The N–vacancy complex (N_C–Va_C) in 4H-silicon carbide (at the h site of C and the k site of C, spin moment 1 μB in charge state 0 and 0 μB in charge state -1) was studied in r2SCAN (remark: this method missed its lab check), where its charge-state transition level (0/−1) referenced to the VBM equals 1.73 eV and its charge-state transition level (0/−1) under the CBM equals 0.88 eV.

The Hf–H complex (Hf_Al–H_i) in AlN (aluminum nitride) (ground-state structure at each charge state q) was studied in DD-r2SCAN (remark: the pair may not be bound; not checked against measurements), where its charge-state transition level (+2/0) referenced to the VBM equals 2.85 eV, its shift per unit pressure of the (+2/0) defect level measured from the valence band edge, E_T − E_V equals 3 meV/GPa and its d(E_C − E_T)/dp, +2/0 level equals 41 meV/GPa.

interstitially incorporated Ru in amorphous WO3 (averaged over the lowest-energy site in each cell) was studied in HSE06 on r2SCAN geometries (remark: not checked against measurements; a learned potential made the glass), where its charge-state transition level (+4/+3) referenced to the VBM equals 1.78 eV.

Within DD-RSH-CAM, Sb on S's site in Zn4SeS3 [P-43m] (an ordered alloy) (remark: this method missed its lab check) is found to have a charge-state transition level (+2/+1) referenced to the VBM of 0.67 eV, a charge-state transition level (+2/+1) under the CBM of 3.03 eV, a charge-state transition level (+1/0) referenced to the VBM of 1.21 eV, a charge-state transition level (+1/0) under the CBM of 2.50 eV, a charge-state transition level (0/−1) referenced to the VBM of 1.84 eV and a charge-state transition level (0/−1) under the CBM of 1.87 eV.

Within HSE06, Ca at the Hf position (Ca_Hf) in ordered Hf0.5Zr0.5O2 [P21] (alloy with an ordered atomic arrangement) (remark: the host's gap may be too narrow) is found to have a charge-state transition level (0/−2) referenced to the VBM of 1.12 eV and a charge-state transition level (0/−2) under the CBM of 4.61 eV.

N at the O position (N_O) in A-lanthanum oxide (N↑ − N↓ equivalent to 0 μB at q = +1 and 1 μB at q = 0, higher-lying local minimum at q = 0) was studied in HSE06 (remark: one charge is never the lowest (negative U)), where its charge-state transition level (+1/0) referenced to the VBM equals 4.32 eV and its charge-state transition level (+1/0) under the CBM equals 0.91 eV.

gallium interstitial in hydrogenated SiCN glass, 21 at.% hydrogen (averaged over the lowest-energy site in each cell) was studied in r2SCAN+rVV10 on r2SCAN geometries (remark: not checked against measurements; the glass is a bond-switching model; the guest binds to a flaw of the glass in some cells), where its charge-state transition level (+1/0) referenced to the VBM equals 2.35 eV.

The As–As complex (As_Ge–As_Ge) in Ge (germanium) (ground-state structure at each charge state q) was studied in DD-r2SCAN (remark: the pair may not be bound), where its charge-state transition level (+1/0) referenced to the VBM equals 0.42 eV, its shift per unit pressure of the (+1/0) defect level measured from the valence band edge, E_T − E_V equals -12 meV/GPa and its d(E_C − E_T)/dp, +1/0 level equals 60 meV/GPa.

Within HSE06, the Zr–vacancy complex (Zr_Si–Va_O) in α-quartz silica [P3221] (total magnetic moment 0 μB for q = 0 and 1 μB for q = -1) is found to have a charge-state transition level (0/−1) referenced to the VBM of 6.76 eV and a charge-state transition level (0/−1) under the CBM of 1.06 eV.

Fe at the Ta position (Fe_Ta) in ferroelectric lithium tantalate [R3c] was studied in r2SCAN with HSE06 band edges (remark: less sure for a partly filled d or f shell; the host's gap is unsure; this method missed its lab check), where its charge-state transition level (+4/+2) referenced to the VBM equals 0.99 eV, its charge-state transition level (+4/+2) under the CBM equals 4.45 eV, its charge-state transition level (0/−2) referenced to the VBM equals 2.10 eV, its charge-state transition level (0/−2) under the CBM equals 3.33 eV, its charge-state transition level (−2/−3) referenced to the VBM equals 4.43 eV and its charge-state transition level (−2/−3) under the CBM equals 1.00 eV.

Within HSE06, the Lu–vacancy complex (Lu_Hf–Va_O) in baddeleyite-type hafnium oxide (3-fold Hf-coordinated O site, mean distance 2.08 Å, total magnetic moment 0 μB for q = -1 and 1 μB for q = -2) (remark: the pair isn't bound at some charges) is found to have a charge-state transition level (−1/−2) referenced to the VBM of 5.61 eV and a charge-state transition level (−1/−2) under the CBM of 0.11 eV.

Within dielectric-dependent range-separated hybrid r2SCAN, adsorbed K atom (K_ad) on free-standing monolayer 1T-SnSe2 (remark: a shallow level, mostly set by the cell's size; depends on the cell's size; such values missed their lab check) is found to have a charge-state transition level (+1/0) referenced to the VBM of 1.64 eV, a charge-state transition level (+1/0) under the CBM of 0.72 eV and a charge-state transition energy E(+1/0) on the absolute vacuum scale of -5.41 eV.

Ti on Zn's site in zinc-blende ZnSe [F-43m] (net spin 1 μB at charge +1 and 2 μB at charge 0) was studied in DD-r2SCAN, where its charge-state transition level (+1/0) referenced to the VBM equals 1.45 eV and its charge-state transition level (+1/0) under the CBM equals 1.36 eV. As measured, ZnSe (F-43m) has a defect level above the valence band of 1.75 eV (for Ti, donor (0/+), substitutional on cation site).

Within DD-RSH-CAM, C at the S position (C_S) in stibnite antimony trisulfide (4c Wyckoff site, 3 Sb neighbors, mean distance 2.72 Å) is found to have a charge-state transition level (+2/0) referenced to the VBM of 0.94 eV, a charge-state transition level (+2/0) under the CBM of 0.87 eV, a charge-state transition level (0/−2) referenced to the VBM of 0.97 eV and a charge-state transition level (0/−2) under the CBM of 0.85 eV.

Pt at an interstitial site (Pt_i) in Aurivillius-phase strontium bismuth tantalate [Cmc21] was studied in HSE06 (remark: a lower state may be missing; spin-orbit coupling matters here, and is left out; less sure for a partly filled d or f shell; an unsure finite-size correction; the carriers may be the host's own; a charge may not be stable; the host's gap is unsure; this method missed its lab check), where its charge-state transition level (+5/+4) referenced to the VBM equals 0.40 eV and its charge-state transition level (+5/+4) under the CBM equals 3.35 eV.

Rh at the In position (Rh_In) in ordered In0.25Al0.75P [P-43m] (alloy with an ordered atomic arrangement) was studied in r2SCAN with HSE06 band edges (remark: less sure for a partly filled d or f shell; a charge may not be stable; the host's gap may be too narrow), where its charge-state transition level (−1/−2) referenced to the VBM equals 2.38 eV and its charge-state transition level (−1/−2) under the CBM equals 0.03 eV.